| formula | symmetry | system | theory | remark | result | measured |
|---|---|---|---|---|---|---|
| monoclinic Cs₂Mg₂KTlTe₄ | Cm, monoclinic | - | PBEsol | - | isotropic shear modulus μ (Hill approximation) 5.92 GPa; aggregate Young's modulus Y (VRH) 15.28 GPa; highest Γ-point phonon frequency of the simulation cell 261.2 cm-1; Poisson's ratio (Hill) 0.290; longitudinal sound speed in the polycrystalline material 2.139 km/s; transverse sound velocity v_t of the polycrystalline aggregate 1.163 km/s | - |
| orthorhombic TiMo₃Te₈ | Pmm2, orthorhombic | - | r²SCAN+rVV10 | - | length of lattice vector a 3.576 Å; lattice parameter b 14.00 Å; lattice parameter c 6.233 Å | - |
| tetragonal MgPd₅Te | P4/mmm, tetragonal | neutral missing Te atom, supercell of 28 atoms | mBEEF | - | electronic DOS in a window of about ±0.4 eV centered on the Fermi energy 0.521 states/eV per atom | - |
| tetragonal NpAsTe | P4/nmm, tetragonal | - | PBEsol | - | net magnetization 1.19 Bohr magnetons per atom | - |
| monoclinic Ge₇SSe₃Te₃ | Cm, monoclinic | Al on the Ge site (site 2 of 7), site fraction 1/28 | HSE06 | - | calculated width of the largest electronic gap close to E_F 0.576 eV; calculated HOMO-LUMO gap 0.000 eV | - |
| trigonal SrMgZn₂Ge₂(112̄0) slab | P3̄m1, trigonal | t_film = 6.4 Å | r2SCAN | - | work function 4.08 eV | - |
| CoTi2Ge2 | P4/mbm | (100) surface, 6.1 Å film | r²SCAN+rVV10 | - | E_surf 1.98 J m⁻² | - |
| tantalum carbosulfide | - | two-dimensional crystal | r2SCAN | - | length of lattice vector a 3.284 Å; z_max − z_min of the atomic positions 5.570 Å | - |
| tetragonal K₂OsO₂Cl₄(101) slab | I4/mmm, tetragonal | t_film = 10.8 Å | r2SCAN | - | valence band maximum below the vacuum level 6.36 eV | - |
| rhombohedral KLaSSe(112̄0) slab | R3m, rhombohedral | t_film = 10.8 Å | HSE06 | - | average nearest-neighbour interatomic distance 2.926 Å; geometric slab thickness excluding atomic radii 8.867 Å; minimum interatomic distance 2.740 Å | - |
| monoclinic Au₅Sn₂Sb₂ | C2/m, monoclinic | neutral Sn-on-Sb antisite, 27-atom supercell, referenced to the pure elements | r²SCAN+SOC | doubtful: it includes the strain energy of another functional's geometry | formation energy -0.34 eV | - |
| trigonal La₃Bi₂S | P3̄m1, trigonal | C on the S site, site fraction 1/4 | PET-OMat-S (machine-learned potential) | - | substitution energy 4.72 eV | - |
| monoclinic Mo₄Pd₇Pt | C2, monoclinic | - | AM05 | - | electronic DOS in a window of about ±0.4 eV centered on the Fermi energy 0.665 states/eV per atom | - |
| tetragonal ordered Sr₀.₅Ca₁.₅Zn | P4mm, tetragonal | Al on the Zn site (next to 4 Ca and 4 Sr), site fraction 1/8 | r2SCAN | - | electronic DOS in a window of about ±0.4 eV centered on the Fermi energy 0.765 states/eV per atom | - |
| tetragonal Zr₅Mo(101) slab | P4/mmm, tetragonal | t_film = 9.5 Å | LDA | - | work function 3.60 eV | - |
| Ti6NbMoC4 | R3m | - | HSE03 | - | electronic DOS in a window of about ±0.4 eV centered on the Fermi energy 0.548 states/eV per atom | - |
| monoclinic CaIrO₄ | P2₁/c, monoclinic | - | PBEsol | - | electronic DOS in a window of about ±0.4 eV centered on the Fermi energy 0.665 states/eV per atom; degree of spin polarisation around E_F 10.04 %; isotropic shear modulus μ (Hill approximation) 63.01 GPa; aggregate Young's modulus Y (VRH) 163.2 GPa; maximum local spin moment 0.279 Bohr magnetons; Poisson's ratio (Hill) 0.295 | - |
| hexagonal CaPd₃Au₂ | P6/mmm, hexagonal | - | HSE06 | - | formation energy from the elements -0.51 eV/atom | - |
| cubic ZrAuCu₄ | F4̄3m, cubic | - | r2SCAN | - | cell volume per atom 13.8 A^3/atom | - |
| orthorhombic SrAgAl₂Si | Imm2, orthorhombic | - | HSE06 | doubtful: it includes the strain energy of another functional's geometry | formation energy from the elements -0.32 eV/atom | - |
| monoclinic BaH₂O₇Cl₂ | C2/c, monoclinic | Br on the Cl site, site fraction 1/4 | HSE06 | - | length of lattice vector a 12.78 Å; lattice parameter b 8.029 Å; lattice parameter c 8.979 Å; mean distance between the dopant and its 3 nearest neighbours 1.645 Å; relative change in mean atomic volume 1.370 % | - |
| CaNi2In2 | C2/m | (001) surface, 9.7 Å film | rev-vdW-DF2 | doubtful | electronic DOS in a window of about ±0.2 eV centered on the Fermi energy 0.668 states/eV per atom | - |
| In6GaAs2Sb5 | R3m | - | HSE06 | - | formation energy from the elements -0.22 eV/atom | - |
| A15 Mo₃Ge | - | Nb on the Ge site, dopant: Nb, 25% | r2SCAN | - | length of lattice vector a 4.977 Å; mean distance between the dopant and its 12 nearest neighbours 2.828 Å; relative change in mean atomic volume 2.603 % | - |
| orthorhombic FrAuSe(100) slab | Cmcm, orthorhombic | t_film = 7.3 Å | r2SCAN | - | valence band maximum below the vacuum level 4.20 eV | - |
| orthorhombic ordered Cu₂Te₀.₅Se₂.₅ | Pmmn, orthorhombic | As on the Se site (next to 4 Cu), site fraction 1/20 | PET-MAD-S 1.6 (machine-learned potential) | - | substitution energy 0.97 eV | - |
| rhombohedral V₃Ru₂Ga₂(101̄1) slab | R3̄m, rhombohedral | t_film = 3.6 Å | PET-OMAD-S (machine-learned potential) | - | E_surf 2.63 J m⁻² | - |
| monoclinic In₂ZrSe₃ | P2₁/m, monoclinic | two-dimensional crystal, 2 monolayers | LDA | - | valence band maximum below the vacuum level 4.23 eV | - |
| trigonal Nb₃Mn₇FeIn | P3m1, trigonal | Sc on the Nb site (next to 3 In, 12 Mn and 1 Nb), site fraction 1/9 | GAM | - | electronic DOS in a window of about ±0.4 eV centered on the Fermi energy 1.307 states/eV per atom | - |
| WAlO4 | C2/m | (110) surface, 14.5 Å film | LDA | - | E_vac − E_CBM 4.97 eV | - |
| α-dirubidium telluride(010) slab | - | t_film = 8.2 Å | r²SCAN+D3(BJ)-ATM | - | valence band maximum below the vacuum level 3.51 eV | Rb2Te (phase not stated): ionisation energy = 3.7 eV (photoemission threshold) |
| MoRh3Zn2 | P4/mmm | (101) surface, 10.9 Å film | OFR2 | - | electronic DOS in a window of about ±0.2 eV centered on the Fermi energy 0.715 states/eV per atom | - |